Simulation summary

DFT (PBE) gives NaGa4 (space group I4/mmm) a lowest optical phonon at the zone centre (negative if imaginary) of 32.51 cm⁻¹.

r2SCAN meta-GGA gives trigonal InGaP₂ (space group P3m1) ((0001)-plane biaxial strain: +2.4%, cell clamped out of plane) a lowest optical phonon at the zone centre (negative if imaginary) of 68.38 cm⁻¹.

r2SCAN meta-GGA gives cubic Zr₃Ag (space group Pm3̄m) ((001) biaxial strain, ε = -0.5%) a lowest optical phonon at the zone centre (negative if imaginary) of 101.4 cm⁻¹.

SevenNet-0 (machine-learned potential) predicts that monoclinic Nb₄AsP₃ (space group C2) has a lowest optical phonon at the zone centre (negative if imaginary) of 92.59 cm⁻¹.

DFT-LDA gives cubic In₂Cu (space group Fm3̄m) (+1.6% uniaxial strain parallel to [001]) a lowest optical phonon at the zone centre (negative if imaginary) of 117.5 cm⁻¹.

DFT-LDA gives orthorhombic Mg₃SeTe₂ (space group Imm2) ((010)-plane biaxial strain: +2.25%, cell clamped out of plane) a lowest optical phonon at the zone centre (negative if imaginary) of 53.91 cm⁻¹.

DFT (PBE) predicts that rhombohedral CaZnAsI (space group R3m) has a lowest optical phonon at the zone centre (negative if imaginary) of 58.00 cm⁻¹.

SevenNet-l3i5 (machine-learned potential) predicts that rhombohedral HgZnSeTe (space group R3m) ((101̄0) biaxial strain, ε = -2%) has a lowest optical phonon at the zone centre (negative if imaginary) of 26.52 cm⁻¹.

DFT-LDA predicts that trigonal Li₂BiGaO₄ (space group P3̄m1) has a lowest optical phonon at the zone centre (negative if imaginary) of -140.9 cm⁻¹.

DFT (PBEsol) gives tetragonal Zn₂SSe (space group P4̄m2) a lowest optical phonon at the zone centre (negative if imaginary) of 69.69 cm⁻¹.

DFT (PBE) gives a 2D sheet of lead iodide a lowest optical phonon at the zone centre (negative if imaginary) of 53.10 cm⁻¹.

GFN1-xTB (tight binding) gives Zr2SSe3 (space group P3m1) (remark: doubtful: it relaxed to a cell whose proportions differ from the given one's by over 8%) a lowest optical phonon at the zone centre (negative if imaginary) of 17.10 cm⁻¹.